First-principles data

Within DFT (r2SCAN), Nb2TcB2 in P4/mbm is found to have a density ρ of 8.50 g/cm3, a signed distance to the hull of all other phases (positive above) of -29 meV per atom, an energy of cohesion of 7.05 eV per atom and a DOS at the Fermi level of 0.39 per eV per atom. Within hybrid DFT (HSE06), CsRbPdC2 in P3m1 is found to have a calculated energy gap of 2.56 eV. Na4O(O2) in P2/m was studied in r²SCAN+rVV10, where its density ρ equals 2.31 g/cm3, its signed distance to the hull of all other phases (positive above) equals 52 meV per atom and its energy of cohesion equals 3.11 eV per atom. Within hybrid DFT (HSE06), PdSiSe in P2_13 is found to have a calculated E_g^dir of 1.11 eV. Ba2HfWO7 in Ama2 was studied in r²SCAN+rVV10, where its cell volume per atom equals 14.4 Å³ per atom. PbY2O4 in Fd-3m was studied in DFT (r2SCAN), where its cell volume per atom equals 16.8 Å³ per atom. Within DFT (r2SCAN), PaTaTc2 in Fm-3m is found to have a formation energy of -0.24 eV per atom. Within DFT (r2SCAN), K2Au in Pnma is found to have a cell volume per atom of 38.1 Å³ per atom.